Computed values

Task: estimate the DFT (r2SCAN) result for MgZn5Se4Te2 in P31m.
Answer: average electron effective mass 0.15 mₑ

Q: What does DFT-PBEsol give for TiCuAl in Immm (on the lattice of TiAuAl)?
A: The density of states N(E) averaged over approximately EF ± 0.2 eV is 0.956 states/eV per atom, the direction-averaged Drude plasma frequency is 3.676 eV and the direction-averaged resistivity scaling figure of merit (ρ0λ) is 11.09 10⁻¹⁶ Ω m².